Simulation summary

Within BLYP, the (001) CaLaSi2 surface [Cmcm] (thickness t = 9.8 Å) is found to have a work function of 3.08 eV. Al substituting for Ga in Y2Ir3GaSi4 [P-4m2] (1 in 4) was studied in HSE06, where its substitutional energy equals -0.58 eV. Within PBEsol, the (100) Pb4SnSe5 surface [C2/m] (thickness t = 6.2 Å) is found to have a surface formation energy of 0.50 J m-2. the (110) MnBiO4 surface [I4_1/amd] (thickness t = 10.2 Å) was studied in r2SCAN, where its mean nearest-neighbour distance equals 1.791 Å, its distance between the top and bottom atomic planes of the slab equals 9.423 Å and its closest atom–atom distance equals 1.629 Å. Ca4Co4BC3 [I4mm] was studied in OFR2, where its calculated bandgap equals 0.00 eV. the (010) Ta2NiGe surface [P2_1/m] (thickness t = 5.4 Å) was studied in PET-OMat-S (machine-learned potential), where its surface formation energy equals 2.23 J m-2. Nb5Ru [P4/mmm] was studied in HSE06, where its density of states within about 0.2 eV of the Fermi energy equals 0.641 states/eV per atom. Cobalt-site iron in Ir4CoAl5 [P4/mmm] (site fraction 1/4) was studied in PBEsol, where its substitutional energy equals 0.21 eV. the (100) Cs3PtO4 surface [I4/mmm] (thickness t = 13.5 Å) was studied in PBEsol, where its density of states within about 0.2 eV of the Fermi energy equals 1.419 states/eV per atom. Within LAK, Mn4RhAu3Sb4 [P-43m] is found to have a total magnetic moment per atom of 1.52 μ_B/atom. Within PBEsol+DMFT, ordered Co2WSi1.5Ge0.5 [Amm2] is found to have a max. long-lived d moment (PM state) of 0.161 μB, a largest unscreened (instantaneous) d-shell local moment of 1.337 μB and a QP mass enhancement of 1.225. ZrTa2Ir2Ga2 [R-3m] was studied in HSEsol, where its density of states within about 0.4 eV of the Fermi energy equals 0.231 states/eV per atom.